Simulation summary

compound	system	functional	remark	result
cubic GaAs	C_As, charge -1, atom: Ga with 1 C at 2.05 Å and 3 As at 2.52 Å, 2.0 Å from the defect	r2SCAN ΔSCF	such values missed their lab check, which had only other elements; one k-point can split like atoms by about 0.3 eV	core-level Ga 2p binding-energy shift (relative to the perfect crystal) -0.32 eV; initial-state part of the Ga 2p shift (relative to the perfect crystal) -0.40 eV; final-state (screening) part of the Ga 2p shift (relative to the perfect crystal) 0.08 eV
H⁺ release from aqueous [VO(H3SiO4)(OH)(H2O)3]⁺ yielding dissolved [VO(H3SiO4)(OH)2] plus 2 H2O	ligand, in any protonation state: silicate	r2SCAN-D4/SMD//B3LYP-D4 with no outer waters and a literature proton hydration energy	the same calculation in ωB97M-V/SMD missed its lab check; the method's mean absolute error on like measurements is 4.0 log units	pKa at 25 °C -8.1